DFT results

According to r²SCAN+SOC, a (10-10) slab of Y3PtAu2In3 in P-62m, no. 189 (slab thickness = 13.3 Å) has a computed Eg of 0.00 eV.
At the PBEsol level, a (100) slab of YInV2O8 in I-4m2, no. 119 (slab thickness = 10.5 Å) shows a surface energy of 0.51 J m⁻².
According to PBEsol, a substitutional antimony impurity at the selenium site in ordered ZnS0.75Se0.25 in P63mc, no. 186 (1 of 6 replaced) has a substitution energy of 2.54 eV.
At the r2SCAN level, a neutral La vacancy (next to 10 Mg and 3 Pt) in Mg4La2PtCu in Amm2 (32-atom cell) shows an average outward displacement of the defect's nearest neighbors of -0.062 Å and a maximum host-atom displacement of 0.191 Å.
According to r2SCAN, Se substituting for P in GdNiP in P63/mmc (1 in 12) has a density of electronic states g(E) within roughly 0.4 eV on either side of the Fermi level of 0.359 states/eV per atom, a near-EF spin polarization of 29.59 %, a total spin magnetic moment of the cell of 87.04 Bohr magnetons and a largest atomic spin magnetic moment of 6.866 Bohr magnetons.
At the PBEsol level, the (001) surface of Sc5S2 in C2/c (12.4 Å film) shows a surface energy of 1.36 J m⁻².
According to PBEsol, neutral oxygen in an interstitial position in Ta3Si2 in P4/mbm, no. 127 (cell size N_atoms = 30) has a density of electronic states g(E) within roughly 0.4 eV on either side of the Fermi level of 0.519 states/eV per atom.
At the SOGGA level, Ca2PtPd3Si4 in C222 shows a density of electronic states g(E) within roughly 0.4 eV on either side of the Fermi level of 0.444 states/eV per atom.